First-principles data

r²SCAN+U run on tetragonal NiSc₂O₄ (nickel scandium oxide) (P4₁22) finished: net moment = 0.00 μB/atom
r²SCAN run on tetragonal MgBa₂O₂F₂ (I4/mmm) finished: energy of formation = -3.39 eV/atom
r²SCAN+rVV10 run on triclinic BaSe₃S₄ (P1̄) finished: mean surface energy of the equilibrium shape = 0.29 J/m², share of the equilibrium shape on its main form of face = 14 %, flatness of the equilibrium shape = 1.14, elongation of the equilibrium shape = 1.29, sphericity of the equilibrium shape = 0.92, formation energy of a 5 nm particle = -0.542 eV per atom
r²SCAN run on orthorhombic intermetallic Ba₄Zr₂₇InPb₄ (Cmm2) finished: shear modulus = 17 GPa, Young's modulus = 44 GPa
r²SCAN+rVV10 run on cubic Ge₂ClF₃ (P2₁3) finished: density = 3.81 g/cm³, energy above competing phases = 33 meV/atom, cohesive energy = 3.89 eV/atom
r²SCAN run on trigonal NbAsS₂ (P3̄m1) finished: shear modulus = 22 GPa, Young's modulus = 55 GPa
r²SCAN run on Pt2CuAl (P4/mmm), (221) surface finished: surface energy = 1.94 J/m2
HSE06 run on monoclinic Mo₇CrTlRb₇Sb₈O₄₈ (Cm) finished: calculated band gap with spin-orbit coupling = 2.54 eV
r²SCAN run on orthorhombic Ag₂Pd₂O₇ (silver palladium oxide) (Imma) finished: volume = 11.3 Å³/atom
r²SCAN run on monoclinic Ti₁₈Al₅Sn₇N₉ (titanium aluminum tin nitride) (Cm) finished: shear modulus = 92 GPa, Young's modulus = 227 GPa
r²SCAN+U run on tetragonal RbNiO₂ (rubidium nickel oxide) (I4̄2d) finished: density = 4.56 g/cm³, energy above competing phases = 58 meV/atom
r²SCAN+rVV10 run on K5As4 (I41/a) finished: energy of formation = -0.48 eV/atom; vs expt.: K5As4 (C2/m): formation enthalpy = -452.7 kJ/mol (298 K)
HSE06 run on orthorhombic BaGeSi₅N₈ (Pmn2₁) finished: calculated band gap = 4.61 eV
r²SCAN run on monoclinic TaNb₂O₆ (tantalum niobium oxide) (P2₁/c), (001) surface finished: surface energy = 1.49 J/m2
r²SCAN run on Ag3Sn5P6 (I-43m), (310) surface (remark: may be polar) finished: surface energy = 0.74 J/m2
r²SCAN run on wurtzite GaN (P6₃mc) finished: energy of formation = -0.63 eV/atom; vs expt.: formation enthalpy = -37.7 kcal/mol, or -0.817 eV/atom (N2 equilibrium pressure)